[DFT (r2SCAN)] In5N2P2Sb [I-4m2, No. 119]: density of states within about 0.4 eV of the Fermi level = 0.187 states/eV per atom
[DFT-PBEsol] Y2Pt4GeSi3 [P-4m2, No. 115], neutral point defect v_Si (4-fold site), 30-atom supercell: density of states within about 0.4 eV of the Fermi level = 0.496 states/eV per atom
[BEEF-vdW] MgScPd6 [P4/mmm, No. 123]: density of states within about 0.4 eV of the Fermi level = 0.804 states/eV per atom
[DFT-PBEsol] MgHf4Se8 [R-3m, No. 166], point defect Zr_Hf (site 1 of 2), substituted fraction x = 1/8: density of states within about 0.4 eV of the Fermi level = 0.324 states/eV per atom
[optB86b-vdW] Ti3PtO [I4/mcm]: density of states within about 0.4 eV of the Fermi level = 0.982 states/eV per atom
[rMS-RPBEl] Cu4ZnAl3 [Pmma, No. 51], neutral point defect Zn_Cu (site 2 of 2), 32-atom supercell: density of states within about 0.4 eV of the Fermi level = 0.207 states/eV per atom
[DFT-PBEsol] Ta4Mo3Ir [Pmmm, No. 47]: density of states within about 0.4 eV of the Fermi level = 0.535 states/eV per atom
[hybrid DFT (HSE06)] Sr7In3O2 [P2/m]: density of states within about 0.4 eV of the Fermi level = 0.342 states/eV per atom
[optPBE-vdW] V3Co7 [C2/m, No. 12], point defect Mn_V (next to 12 Co), substituted fraction x = 1/9: density of states within about 0.4 eV of the Fermi level = 1.120 states/eV per atom, spin polarisation near the Fermi level = 8.18 %, net spin moment of the cell = 3.017 μB, largest spin moment on one atom = 2.296 μB
[hybrid DFT (HSE06)] BaZn2Al [R-3m], neutral Zn-on-Al antisite, 32-atom cell: density of states within about 0.4 eV of the Fermi level = 0.533 states/eV per atom
[DFT-PBEsol] Ti2FeIr2PdAl2 [P-4m2, No. 115], point defect Ag_Ir (8-fold site), substituted fraction x = 1/8: density of states within about 0.4 eV of the Fermi level = 0.545 states/eV per atom, spin polarisation near the Fermi level = 16.87 %, net spin moment of the cell = 1.129 μB, largest spin moment on one atom = 0.449 μB
[r2SCAN+rVV10] alpha-tin(II) oxide: density of states within about 0.4 eV of the Fermi level = 0.037 states/eV per atom
[HISS] Ce3AlC [Pm-3m], Zn substituting for Al, 1 in 8: density of states within about 0.4 eV of the Fermi level = 0.489 states/eV per atom, spin polarisation near the Fermi level = -2.39 %, largest spin moment on one atom = 0.944 μB
[hybrid DFT (HSE06)] HfMoN2 [P-6m2, No. 187], neutral point defect N_Mo, 32-atom supercell: density of states within about 0.4 eV of the Fermi level = 0.289 states/eV per atom
[r2SCAN+D3(BJ)] TiBr2I [Ama2, No. 40]: density of states within about 0.4 eV of the Fermi level = 0.949 states/eV per atom, spin polarisation near the Fermi level = 22.36 %, largest spin moment on one atom = 0.107 μB
[DFT (r2SCAN)] MnIr2Co [P4/mmm, No. 123] (remark: doubtful): density of states within about 0.4 eV of the Fermi level = 0.767 states/eV per atom, spin polarisation near the Fermi level = 40.91 %, largest spin moment on one atom = 3.510 μB